DFT results

According to RPBE//rev-vdW-DF2, the elementary step cyclo[C(CH$_{2}$CH$_{3}$)(O)CHCHCHCH]* → (EtCp)* + O* over Ir(111) (remark: not checked against measurements) has a reaction energy (each species adsorbed separately) of -0.19 eV.
At the rev-vdW-DF2//r2SCAN+rVV10 level, the reaction [CHO2]* + Hf(NMe2)4 → NMe2* + [CHO2]Hf(NMe2)3 (Hf(NMe2)4 = tetrakis(dimethylamido)hafnium) at a full inhibitor layer of HCOOH (bound by HCOOH + OH* → CHO2* + H2O; 4.1 per nm²) on amorphous SiO$_{2}$ with 4.1×10¹⁴ OH/cm² (cell footprint 1.45 nm²) (remark: not checked against measurements; one patch of a glass that a learned potential made; the slab has a lower form) shows a reaction energy (from the separated reactants to the adsorbed products) of -1.62 eV and a reaction energy (from the separated reactants to the separated products) of -1.07 eV.
According to HSE06-D3(BJ)//r2SCAN+rVV10, the reaction O-H* + Mo(NMe2)4 → O-Mo(NMe2)3* + HNMe2 (Mo(NMe2)4 = tetrakis(dimethylamido)molybdenum) at a full inhibitor layer of (dimethylamino)trimethylsilane (bound by SiMe3(NMe2) + H* → SiC3H9* + C2H7N; 2.7 per nm²), less one molecule per cell, on amorphous Al2O3 with 7.2 OH per nm² (1.11 nm² cell) (remark: not checked against measurements; one patch of a glass that a learned potential made; the slab has a lower form) has a reaction energy (from the separated reactants to the adsorbed products) of -0.78 eV and a reaction energy (from the separated reactants to the separated products) of -0.70 eV.
At the rev-vdW-DF2 level, ring opening of adsorbed cyclo[CH(O)CHCHCHCHCH] to CHCHCHCHCHCHO* on Rh(111) (remark: not checked against measurements) shows a reaction energy (each species adsorbed separately) of -0.06 eV.